First-principles data

1. the gas-phase protolysis PtH2(CH3)Cp + H2 → PtH3Cp + CH4: CCSD(T)//ωB97X-D3(BJ) (remark: the same calculation in ωB97M-V missed its lab check on transition metals' reaction enthalpies) enthalpy of reaction at 298 K -81.7 kJ mol⁻¹
2. a-SiO₂ terminated by OH at an areal density of 4.1 nm⁻², band of the antisymmetric Si-O stretch of O bonded to two Si (mixed with the O-C stretch of CH3 bonded to O; one mode per cell) at the reacting site after the step O-H* + SiPh(OMe)3 → O-SiPh(OMe)2* + MeOH, 1.5 nm² cell: r2SCAN+rVV10 (remark: not checked against measurements; one small patch, and a learned potential made the glass; the product may have lower forms) integrated IR absorption intensity per cell, polarised along the surface normal 230 km/mol
3. O-modified Ir(111) (0.25 ML O in fcc threefold hollows, 2×2) with 3.9 F per nm² adsorbed, 1.02 nm² cell: r2SCAN+rVV10 back bonds broken per computational cell 0
4. gas-phase dissociative electron attachment e⁻ + Hf(OMe)4(PMe3) → Hf(OMe)3(PMe3) + OCH3⁻: B2GP-PLYP-D3(BJ)//ωB97X-D3(BJ) (remark: not checked against measurements) 0 K thermochemical threshold energy 3.61 eV
5. clean AlAs(001)-c(4×4)β, reaction Ga(CH3)3(g) → Ga(CH3)2* + CH3* (dissociative adsorption) at the two atoms of one dimer (bare As and bare As), the dimer is the middle one of its block, 1.28 nm² cell: r2SCAN+rVV10 (remark: not checked against measurements) adsorption energy before reaction (negative if bound) -0.62 eV, energy of reaction, from isolated reactants to product -1.18 eV
6. baddeleyite (ZrO₂), chlorine-nitrogen pair (ClO–NO), charge -1, spin 1/2, on the O site with 4 Zr at a mean 2.21 Å and the O site with 3 Zr at a mean 2.09 Å, about C1 symmetry, nucleus: Zr with 7 O at 2.06 to 2.28 Å, 3.11 Å from the atom with the most spin: r2SCAN on HSE06 geometries (remark: hardly checked against measurements for such a metal; the orbital term is left out, and may be large; the isotropic part lacks core polarization; in a test radical the isotropic part was over 25% off the all-electron value) Zr-91 spin-dipolar hyperfine constant A_dip (A∥ = A_iso + 2A_dip) -6.47 MHz
7. Si–O bond cleavage in Si(OSiH₃)₃-OH (SiO₂ cluster model) by HO₂⁻ in aqueous solution with the anion's O–O bond left intact, 3 further explicit waters, etchant at 1 mol/L, associative path: LC-ωPBE-D3(BJ)/SMD//B3LYP-D4 (remark: this method missed its lab check; the change with temperature is unreliable) common logarithm of the transition-state theory (TST) rate per bond per second in 1 molar etchant at 80 °C 2.1
8. HfC (Fm-3m), Sb migration by the vacancy mechanism, on Hf's site, paired with a vacancy of Hf: r2SCAN (remark: not checked against measurements; a lower path may be missing; activation energies built on it missed their lab check) activation energy for migration in three dimensions 5.33 eV, maximum saddle-point energy of the dopant-moving jumps, with the lowest dopant–vacancy pair as zero 2.75 eV
9. fluorinated bixbyite Y₂O₃(111) surface (3.1 bridging F/nm²), C atom (in CHO2; bonded to H and 2 O) of reacted HCOOH (split into CHO2 (on Y) and H (on O)), coverage 0.52 per nm²: r2SCAN ΔSCF on r2SCAN+rVV10 geometries (remark: its lab check passed, but had no case like this; other products may be lower; less sure, as electrons probably drifted into a level that the hole pulls down) C 1s binding energy (referenced to the vacuum level of the adsorbate-free surface, calibrated to one measured line) 293.45 eV
10. amorphous indium gallium zinc oxide with an atomic ratio of In:Ga:Zn = 10:1:1, In atom (neighbours O at 2.09, 2.17, 2.19, 2.21, 2.25 and 2.30 Å; nearest metal In at 3.12 Å; 2.39 Å from the defect) at interstitial H (charge +1; as a hydroxyl; nearest metals In at 2.4 Å, In at 2.6 Å, In at 2.7 Å, In at 2.8 Å and In at 3.1 Å): HSE06 ΔSCF on r2SCAN geometries (remark: not checked against measurements; a learned potential made the glass; without the cell's charged background, about 0.2 eV higher per unit of positive charge) indium 3d core-level binding energy minus its mean value in the film without defects 0.26 eV
11. otherwise unpassivated Ge(001)-(2×1), reaction SiH2Cl* → SiHCl* + H* (decomposition of an adsorbed fragment; the group's H moves to a surface Ge atom that is bonded to its site, and its Si atom bonds to a surface Ge atom that is bonded to its site) at neighbouring atoms of two dimers in one row (Ge-SiH2Cl and Ge-Cl), 2.56 nm² cell: rev-vdW-DF2//r2SCAN+rVV10 (remark: not checked against measurements; a state with two lone dangling bonds may have a lower, spin-polarized form; the reference surface relaxed to a lower form) reaction energy (negative = exothermic) 0.51 eV
12. RhAl (Pm-3m), Cr migration by the vacancy mechanism, on Rh's site, paired with a vacancy of Rh: optB86b-vdW on r2SCAN geometries (remark: the same calculation in r2SCAN missed its lab check; an upper bound) E_a for diffusion at constant c_v 3.30 eV
13. 4H-SiC(0001) surface with each topmost Si atom terminated by one H atom, etch step (*C)3Si• + CHF3(g) → (*C)3SiF + CHF2(g) (the dangling bond taking F from CHF3), 0.98 nm² cell: transition-state theory on r2SCAN+rVV10 (remark: this method missed its lab check on barriers; on the hexagonally stacked one of this polytype's two terraces; semilocal DFT tends to lower or remove radicals' barriers) log10 of the forward rate per vacant site (s⁻¹) from the gas at a reactant partial pressure of 1 Torr and 25 °C -11.4, log10 of the forward rate per vacant site (s⁻¹) from the gas at a reactant partial pressure of 1 Torr and 250 °C -5.3, log10 of the forward rate per vacant site (s⁻¹) from the gas at a reactant partial pressure of 1 Torr and 600 °C -1.8, log10(k/s⁻¹) for barrier crossing from the adsorbed state at 25 °C -3.2
14. h-BN, oxygen-vacancy pair (ON–VB), at the measured lattice, charge -1, spin 1/2, about C2v symmetry, nucleus: N with 3 B at 1.44 to 1.49 Å, 2.47 Å from the atom with the most spin, mean of 2 alike: HSE06 net p-electron spin within the atom's projector augmented-wave sphere 0.015 electrons
15. amorphous indium gallium zinc oxide with an atomic ratio of In:Ga:Zn = 5:1:6, O atom (neighbours Zn at 2.03 Å (which has 5 O), In at 2.06 Å (5 O), In at 2.14 Å (5 O), In at 2.34 Å (6 O)), defect-free, quenched sample 5: r2SCAN (remark: not checked against measurements; a learned potential made the glass) initial-state O 1s core-level shift (CLS) from the mean O binding energy in the defect-free film 0.05 eV
16. dissociation of aqueous [Ge(C₂H₃O₂)(C₂H₄O₂)(OH)₃] into H⁺ and [Ge(C₂H₃O₂)₂(OH)₃]⁻, ligand, in any protonation state: acetate: PBE0-D3(BJ)/SMD//B3LYP-D4 with no outer waters and a literature proton hydration energy (remark: the same calculation in ωB97M-V/SMD missed its lab check; the method's mean absolute error on like measurements is 4.1 log units) acid dissociation constant (pKa) at 25 °C 3.3